First-principles data

According to HSE06 on r2SCAN geometries, an O atom (neighbours Ga at 1.89 Å (which has 4 O), Ga at 1.89 Å (3 O), Ga at 1.90 Å (4 O); 3.35 Å from the defect) at an O vacancy holding one H (charge 0; as H on metal; the missing O was bonded to 3 Ga; nearest metals Ga at 1.7 Å, Ga at 1.9 Å, Ga at 2.1 Å, Ga at 3.4 Å and Ga at 3.5 Å) in non-crystalline Ga-Zn oxide of metal composition Ga:Zn = 5:1 (remark: not checked against measurements; a learned potential made the glass; it may ionize in a larger cell; this form is never the stable one in HSE06) has a ¹⁷O isotropic hfcc of -59.7 MHz, a ¹⁷O hyperfine principal value (smallest in magnitude) of -54.4 MHz, an intermediate-magnitude principal component of the oxygen-17 hyperfine interaction of -54.7 MHz and a principal ¹⁷O HFCC (largest in magnitude) of -69.9 MHz. At the LAK on r2SCAN geometries level, an O atom (neighbours Ga at 1.88 Å (which has 3 O), Ga at 1.90 Å (4 O), Ga at 1.98 Å (5 O), In at 2.63 Å (6 O); 3.23 Å from the defect) at an O vacancy (charge +1; the missing O was bonded to 1 Ga and 3 Zn; nearest metals Ga at 1.6 Å, Zn at 2.0 Å, Zn at 2.7 Å, Zn at 2.8 Å and Ga at 3.6 Å) in InGaZnO4 (amorphous) (remark: not checked against measurements; a learned potential made the glass; this form is never the stable one in HSE06) shows a ¹⁷O isotropic hfcc of -25.3 MHz, a ¹⁷O hyperfine principal value (smallest in magnitude) of -14.0 MHz, an intermediate-magnitude principal component of the oxygen-17 hyperfine interaction of -14.1 MHz and a principal ¹⁷O HFCC (largest in magnitude) of -47.8 MHz.